First-principles data

We ran transition-state theory on rev-vdW-DF2//r2SCAN+rVV10 on the reaction AlCl3 → AlCl2* + Cl* at a full inhibitor layer of (dimethylamino)trimethylsilane (bound by SiMe3(NMe2) → SiC5H14N* + ½ H2; 1.9 per nm²), less one molecule per cell, on bare Ru(0001) (1.57 nm² cell, gas at 10 Pa) (remark: not checked against measurements; an unconfirmed saddle; the product can fall back, so it assumes a further step that takes 1 s; with estimated vibrations) and found that its log10(net TOF / s⁻¹) at 150 °C, without competing reactions is 2.8, its log10(net TOF / s⁻¹) at 250 °C, without competing reactions is 2.3 and its log10(net TOF / s⁻¹) at 350 °C, without competing reactions is 2.1.
When the reaction O-H* + MoCl5 → O-MoCl4* + HCl at a full inhibitor layer of phenol (bound by phenol + OH* → C6H5O* + H2O; 3.6 per nm²) on amorphous Al2O3 with 7.2 OH per 100 Å² of surface (surface cell area 1.11 nm², p = 10 Pa) is calculated with transition-state theory on rev-vdW-DF2//r2SCAN+rVV10 (remark: not checked against measurements; from a constrained structure, not a true saddle; one patch of a glass that a learned potential made; the slab has a lower form; with estimated vibrations), the log10(net TOF / s⁻¹) at 250 °C, without competing reactions is -18.9, the log10(net TOF / s⁻¹) at 400 °C, without competing reactions is -15.2 and the log10(net TOF / s⁻¹) at 550 °C, without competing reactions is -12.9.
When the reaction N-H* + Ru(EtCp)(NC4H4) → N-Ru(EtCp)* + pyrrole (Ru(EtCp)(NC4H4) = (ethylcyclopentadienyl)(pyrrolyl)ruthenium) at a full inhibitor layer of acetylacetone (enol) (bound by Hacac + NH2* → C5H7O2* + NH3; 3.4 per nm²) on amorphous Si3N4 film surface with NH2 and NH site densities of 4.3 and 4.3 nm⁻², respectively (surface cell area 1.16 nm², p = 10 Pa) is calculated with transition-state theory on rev-vdW-DF2//r2SCAN+rVV10 (remark: not checked against measurements; from a constrained structure, not a true saddle; its edge-sharing tetrahedra may be unusually reactive; one patch of a glass that a learned potential made; the final products' energy is unknown; the slab has a lower form; with estimated vibrations), the log10(net TOF / s⁻¹) at 150 °C, without competing reactions is -64.1, the log10(net TOF / s⁻¹) at 250 °C, without competing reactions is -52.2 and the log10(net TOF / s⁻¹) at 350 °C, without competing reactions is -44.1.
When the reaction O-H* + AlMe3 → O-AlMe2* + CH4 (AlMe3 = trimethylaluminium) at a full inhibitor layer of (dimethylamino)trimethylsilane (bound by SiMe3(NMe2) + H* → SiC3H9* + C2H7N; 2.8 per nm²) on amorphous SiO2 with 4.1 OH per 100 Å² of surface (surface cell area 1.45 nm², p = 10 Pa) is calculated with transition-state theory on optB88-vdW//r2SCAN+rVV10 (remark: not checked against measurements; one patch of a glass that a learned potential made; the slab has a lower form; with estimated vibrations), the log10(net TOF / s⁻¹) at 150 °C, without competing reactions is -9.6, the log10(net TOF / s⁻¹) at 250 °C, without competing reactions is -8.4 and the log10(net TOF / s⁻¹) at 350 °C, without competing reactions is -7.6.
When the reaction O-H* + MoO2Cl2 → O-MoO2Cl* + HCl at a full inhibitor layer of butanethiol (bound by BuSH + OH* → C4H9S* + H2O; 3.3 per nm²) on amorphous HfO2 with 6.7 OH per nm² (1.19 nm² cell, gas at 10 Pa) is calculated with transition-state theory on r2SCAN+rVV10 (remark: not checked against measurements; from a constrained structure, not a true saddle; one patch of a glass that a learned potential made; the top may be a constrained point on the way into the layer; with estimated vibrations), the log10(net TOF / s⁻¹) at 250 °C, without competing reactions is 0.6, the log10(net TOF / s⁻¹) at 400 °C, without competing reactions is 0.4 and the log10(net TOF / s⁻¹) at 550 °C, without competing reactions is 0.3.
When the reaction Ru(EtCp)2 → Ru(EtCp)* + EtCp* (Ru(EtCp)2 = bis(ethylcyclopentadienyl)ruthenium) at a full inhibitor layer of pyridine (bound by pyridine → C5H4N* + ½ H2; 4.7 per nm²), less one molecule per cell, on clean W(110) (surface cell area 1.48 nm², p = 10 Pa) is calculated with transition-state theory on rev-vdW-DF2//r2SCAN+rVV10 (remark: not checked against measurements; a product has no bond to the surface, and might desorb; a spectator ligand has slipped on or left its metal; from a constrained structure, not a true saddle; the inhibitors move aside, over an unknown barrier; the true top may be higher; with estimated vibrations), the log10(net TOF / s⁻¹) at 150 °C, without competing reactions is -21.4, the log10(net TOF / s⁻¹) at 250 °C, without competing reactions is -17.7 and the log10(net TOF / s⁻¹) at 350 °C, without competing reactions is -15.1.
When the reaction [C5H7O2]* + Ru(chd)(CO)3 → [C5H7O2]Ru(chd)(CO)2* + CO (Ru(chd)(CO)3 = tricarbonyl(1,3-cyclohexadiene)ruthenium) at a full inhibitor layer of acetylacetone (enol) (bound by Hacac → C5H7O2* + ½ H2; 3.4 per nm²) on bare TiN(100) slab (surface cell area 1.78 nm², p = 10 Pa) is calculated with transition-state theory on optB88-vdW//r2SCAN+rVV10 (remark: not checked against measurements; a structure isn't fully relaxed; from a constrained structure, not a true saddle; its electronic state is in doubt; the final products' energy is unknown; with estimated vibrations), the log10(net TOF / s⁻¹) at 150 °C, without competing reactions is -62.3, the log10(net TOF / s⁻¹) at 250 °C, without competing reactions is -51.0 and the log10(net TOF / s⁻¹) at 350 °C, without competing reactions is -43.2.
We ran transition-state theory on optB88-vdW//r2SCAN+rVV10 on the reaction HBpin → B(pin)* + H* (HBpin = pinacolborane) on clean Cu(111) (surface cell area 0.88 nm², p = 10 Pa) (remark: r2SCAN+rVV10 missed its lab check on sticking probabilities; assumes that the H is carried off) and found that its log10(net TOF / s⁻¹) at 150 °C, without competing reactions is 0.8, its log10(net TOF / s⁻¹) at 250 °C, without competing reactions is 0.7, its log10(net TOF / s⁻¹) at 350 °C, without competing reactions is 0.7 and its log10(net TOF / s⁻¹) at 450 °C, without competing reactions is 0.8.
We ran transition-state theory on HSE06-D3(BJ)//r2SCAN+rVV10 on the reaction [C4H9S]* + Hf(NMe2)4 → NMe2* + [C4H9S]Hf(NMe2)3 (Hf(NMe2)4 = tetrakis(dimethylamido)hafnium) at a full inhibitor layer of butanethiol (bound by BuSH + OH* → C4H9S* + H2O; 3.1 per nm²), less one molecule per cell, on amorphous Ta2O5 with 4.7 OH per nm² (1.27 nm² cell, gas at 10 Pa) (remark: not checked against measurements; no saddle was found; one patch of a glass that a learned potential made; the products lie above the transition state; the slab has a lower form; with estimated vibrations) and found that its log10(net TOF / s⁻¹) at 150 °C, without competing reactions is 4.1, its log10(net TOF / s⁻¹) at 250 °C, without competing reactions is 4.1 and its log10(net TOF / s⁻¹) at 350 °C, without competing reactions is 3.6.
When the reaction O-H* + Hf(NMe2)4 → O-Hf(NMe2)3* + HNMe2 (Hf(NMe2)4 = tetrakis(dimethylamido)hafnium) at a full inhibitor layer of acetic acid (bound by AcOH + OH* → C2H3O2* + H2O; 4.1 per nm²), less one molecule per cell, on amorphous TiO2 with 4.1 OH per 100 Å² of surface (surface cell area 1.46 nm², p = 10 Pa) is calculated with transition-state theory on HSE06-D3(BJ)//r2SCAN+rVV10 (remark: not checked against measurements; from a constrained structure, not a true saddle; one patch of a glass that a learned potential made; with estimated vibrations), the log10(net TOF / s⁻¹) at 150 °C, without competing reactions is 4.1, the log10(net TOF / s⁻¹) at 250 °C, without competing reactions is 4.1 and the log10(net TOF / s⁻¹) at 350 °C, without competing reactions is 3.7.